Within HSE06@PBE, CsCNS (space group Pnma) is found to have a computed Eg^dir of 5.390 eV.

Within SevenNet-l3i5 (machine-learned potential), V6GeSi (space group Pm-3) (under uniaxial strain of +2.4% in the [001] direction) is found to have an energy difference ΔE with respect to the unstrained lattice of 3.507 meV/atom and a uniaxial stress (tension positive) of 3.717 GPa.

Within LAK, V2SeTe (space group C2/m) (remark: doubtful: it includes the strain energy of another functional's geometry) is found to have a ΔEf of -0.44 eV per atom.

HfZr4C2O3 (space group R-3m) was studied in DFT-PBE, where its electronic DOS in a window of about ±0.2 eV centered on the Fermi energy equals 0.406 states/eV per atom.

Within DFT-PBEsol, FeIn2TiO6 (space group P-6m2) is found to have a magnetization M of 0.46 μ_B/atom.

Within DFT-PBEsol, MoCrSi2 (space group P21) (-1.6% biaxial strain in the (001) plane) is found to have a distance from silicon to the furthest atom in its first coordination sphere of 3.076 angstrom and a (001) out-of-plane strain of 1.221 %.

Within DFT-PBE, WC (space group Fm-3m) (-0.5% biaxial strain in the (110) plane) is found to have an electronic DOS in a window of about ±0.2 eV centered on the Fermi energy of 0.522 states/eV per atom, an energy difference ΔE with respect to the unstrained lattice of 0.994 meV/atom and a mean in-plane normal stress in the tension-positive convention of -3.213 GPa.

Within DFT-PBE, VNbCSi (space group R3m) ((0001) plane strained biaxially by -0.5%) is found to have a computed electronic band gap of 0.00 eV.

Within r2SCAN+rVV10, Cs4AgInH8 (space group Cmmm) (remark: doubtful: it includes the strain energy of another functional's geometry) is found to have a ΔEf of -0.01 eV per atom.

Within DFT-PBEsol, Ga2PAs (space group Pmn2_1) ((001) plane strained biaxially by -2%) (remark: without LO-TO splitting) is found to have a maximum zone-center phonon frequency (no LO-TO splitting) of 376 cm⁻¹.

VZr2TaSi4 (space group Pmm2) was studied in DFT-PBE, where its electronic DOS in a window of about ±0.2 eV centered on the Fermi energy equals 0.660 states/eV per atom.

SnGeSi (space group P-3m1) was studied in DFT-PBEsol, where its electronic DOS in a window of about ±0.2 eV centered on the Fermi energy equals 0.053 states/eV per atom.